DFT results

free-standing Hf0.5Zr0.5O2 slab (parent phase: polar orthorhombic Pca21, orientation: (111), cation layers: 3), [001] polar axis, Hf and Zr on alternating atomic planes, pristine surfaces / r2SCAN+rVV10 (remark: not checked against measurements) / average bond length d_avg in cation layer 1 counted from the face on the positive side of the polarization: 2.104 Å / average bond length d_avg in cation layer 2 counted from the face on the positive side of the polarization: 2.132 Å / average bond length d_avg in cation layer 3 counted from the face on the positive side of the polarization: 2.115 Å
free-standing HfO2 slab (parent phase: polar orthorhombic Pca21, orientation: (100), cation layers: 6), polarization along c, chlorine substituted for oxygen 2:1 on both surfaces, 1 O replaced per surface per 25 Å² cell / r2SCAN+rVV10 (remark: not checked against measurements) / average bond distance in metal layer 1 counting inward from the surface (mean of top and bottom): 2.144 Å / average bond distance in metal layer 2 counting inward from the surface (mean of top and bottom): 2.135 Å / average bond distance in metal layer 3 counting inward from the surface (mean of top and bottom): 2.132 Å